{"formula": "GeS2 glass", "case": "reaction S-S + H2O → S-OH + H-S of one molecule with one S-S bond, single bond picked as typical, 2.05 Å, attacked S with S/Ge neighbour counts 1/1, leaving S with S/Ge counts 1/1, angle 101° to the bond", "xc": "PBE0-D3(BJ) on r²SCAN+rVV10 geometries", "remark": "a learned potential made the glass; the highest of 2 saddles", "calculated band gap E_g at Γ for the transition structure [eV]": 2.88}
{"formula": "amorphous SiOC (9 at.% C, no H, modeled as Si42C10O64)", "case": "reaction Si-O + H2S → Si-SH + H-O of one molecule with one Si-O bond, for cleavage of one 1.67 Å bond chosen for its low transition- and final-state energies, with attack on Si bound to 4 O and the leaving O bridging 2 Si at 133°", "xc": "PBE0-D3(BJ) on r²SCAN+rVV10 geometries", "remark": "the glass is a bond-switching model", "calculated electronic gap of the cell at k = 0 before the gas molecule enters [eV]": 6.71, "calculated zone-centre energy gap of the cell before the neighbouring molecule reacts [eV]": 5.83, "calculated band gap E_g at Γ for the transition structure [eV]": 6.71, "calculated zone-center band gap of the reacted supercell [eV]": 6.03}
{"formula": "La2Si2O7 glass", "case": "reaction Si-O + HBr → Si-Br + H-O of one molecule with one Si-O bond, breaking one 1.66 Å bond, chosen for its low saddle-point energy, between an attacked Si with 4 O ligands and a leaving O linking 2 Si at an angle of 123°", "xc": "PBE0-D3(BJ) on r²SCAN+rVV10 geometries", "remark": "a learned potential made the glass", "calculated electronic gap of the cell at k = 0 before the gas molecule enters [eV]": 6.96, "calculated zone-center band gap of the reacted supercell [eV]": 6.74}
{"formula": "AlN glass", "case": "reaction Al-N + H2S → Al-SH + H-N of one molecule with one Al-N bond, at one 1.81 Å bond picked for a low transition state and for a low product, with the attacked Al bonded to 4 N, and the leaving N to 4 Al at angles of 86°, 109° and 126° to the bond", "xc": "PBE0-D3(BJ) on r²SCAN+rVV10 geometries", "remark": "a learned potential made the glass", "calculated electronic gap of the cell at k = 0 before the gas molecule enters [eV]": 4.21, "calculated zone-centre energy gap of the cell before the neighbouring molecule reacts [eV]": 4.33}
{"formula": "a-Si:H (10% H, H12Si108 cell)", "case": "reaction Si-Si + CH3OH → Si-OCH3 + H-Si of one molecule with one Si-Si bond, typical single bond, r = 2.29 Å, attacked Si (2 H, 2 Si), leaving Si (4 Si, at 101°, 103° and 132° to the bond)", "xc": "PBE0-D3(BJ) on r²SCAN+rVV10 geometries", "remark": "a learned potential made the glass; the attacked bond doesn't fully break", "calculated zone-center band gap of the reacted supercell [eV]": 2.37}
{"formula": "amorphous Si28B24N54C8H10 cell representing SiBCN with 8 at.% H", "case": "reaction Si-C + CH3OH → Si-OCH3 + H-C of one molecule with one Si-C bond, one bond chosen as representative, 1.9 Å long, coordination 2 N + 2 C at the attacked Si and 2 B + 2 Si at the leaving C, angles to the bond at that C 95°, 115°, 130°", "xc": "PBE0-D3(BJ) on r²SCAN+rVV10 geometries", "remark": "the glass is a bond-switching model; this glass's gap and easiest reactions may be those of defects", "calculated electronic gap of the cell at k = 0 before the gas molecule enters [eV]": 4.30, "calculated zone-centre energy gap of the cell before the neighbouring molecule reacts [eV]": 4.38}
{"formula": "In2O3 glass", "case": "reaction In-O + H2S → In-SH + H-O of one molecule with one In-O bond, one representative bond, d(In–O) = 2.14 Å, forming ∠In–O–In = 100° and 118°, attacked In bound to 6 O, leaving O to 3 In", "xc": "r²SCAN+rVV10", "remark": "a learned potential made the glass; the molecule falls apart with no barrier; the attacked bond doesn't fully break", "calculated zone-center band gap of the reacted supercell [eV]": 0.74}
{"formula": "amorphous Hf2Si2O5N2", "case": "reaction Si-N + H2 → Si-H + H-N of one molecule with one Si-N bond, at one 1.68 Å bond picked for a low transition state, with the attacked Si bonded to 2 O and 2 N, and the leaving N to 2 Si and 1 Hf at angles of 121° and 128° to the bond", "xc": "r²SCAN+rVV10", "remark": "a learned potential made the glass", "calculated electronic gap of the cell at k = 0 before the gas molecule enters [eV]": 3.65, "calculated zone-centre energy gap of the cell before the neighbouring molecule reacts [eV]": 3.71}
{"formula": "amorphous Al3O3N", "case": "reaction Al-N + NH3 → Al-NH2 + H-N of one molecule with one Al-N bond, at one 1.91 Å bond picked as typical, with the attacked Al bonded to 1 O and 3 N, and the leaving N to 4 Al at angles of 87°, 113° and 114° to the bond", "xc": "PBE0-D3(BJ) on r²SCAN+rVV10 geometries", "remark": "a learned potential made the glass; the attacked bond doesn't fully break", "calculated band gap E_g at Γ for the transition structure [eV]": 5.61, "calculated zone-center band gap of the reacted supercell [eV]": 5.51}
{"formula": "SrTiO3 glass", "case": "reaction Ti-O + NH3 → Ti-NH2 + H-O of one molecule with one Ti-O bond, for one 1.78 Å bond taken as typical, with O (coordinated to 1 Ti and 3 Sr, at 99°, 108° and 133° to the bond) displaced from the attacked Ti (4-fold coordinated by O)", "xc": "PBE0-D3(BJ) on r²SCAN+rVV10 geometries", "remark": "a learned potential made the glass", "calculated electronic gap of the cell at k = 0 before the gas molecule enters [eV]": 5.25, "calculated zone-centre energy gap of the cell before the neighbouring molecule reacts [eV]": 5.24}
{"formula": "amorphous InGaZnO4", "case": "reaction Ga-O + HBr → Ga-Br + H-O of one molecule with one Ga-O bond, at one 2 Å bond picked for a low transition state, with the attacked Ga bonded to 5 O, and the leaving O to 2 Ga and 2 In at angles of 93°, 100° and 121° to the bond", "xc": "r²SCAN+rVV10", "remark": "a learned potential made the glass; the molecule falls apart with no barrier; the attacked bond doesn't fully break", "calculated zone-center band gap of the reacted supercell [eV]": 1.36}
{"formula": "GeSe2 glass", "case": "reaction Ge-Se + HBr → Ge-Br + H-Se of one molecule with one Ge-Se bond, for one 2.44 Å Ge–Se bond selected for low product energy, attacked Ge coordinated by 2 Se, leaving Se by 2 Ge, Ge–Se–Ge angle 94°", "xc": "PBE0-D3(BJ) on r²SCAN+rVV10 geometries", "remark": "a learned potential made the glass", "calculated electronic gap of the cell at k = 0 before the gas molecule enters [eV]": 2.39, "calculated zone-centre energy gap of the cell before the neighbouring molecule reacts [eV]": 2.40, "calculated zone-center band gap of the reacted supercell [eV]": 2.52}